Calculated properties

LDA run on HPbSI in C2/m finished: highest Gamma-point phonon wavenumber of the calculated cell = 2458 cm^-1
PBEsol run on AuZn2AlTe4 in I-42m, no. 121 finished: formation energy per atom = -0.32 eV per atom
SG4 run on AlSeF in C2/m (remark: doubtful: it includes the strain energy of another functional's geometry) finished: formation energy per atom = -1.82 eV per atom
HSE06 run on LaRuGeN in P4/nmm, no. 129 finished: atomic volume = 17.3 Å3/atom
LDA run on BaPt2B2C in I4/mmm, no. 139 finished: formation energy per atom = -0.43 eV per atom
r²SCAN+D3(BJ)-ATM run on Ca4N2HCl in R-3m, no. 166 finished: formation energy per atom = -1.45 eV per atom
HSE06+BSE run on K2NiF4-type Rb2MgF4 in I4/mmm, no. 139 finished: lowest direct exciton binding energy = 1.547 eV, lowest dipole-allowed exciton energy = 7.060 eV, index of refraction at 589 nm (excitons included) = 1.503
r²SCAN-L run on antiperovskite Ni3ZnC, under biaxial strain of +1.6% in the (001) plane finished: atomic volume = 10.8 Å3/atom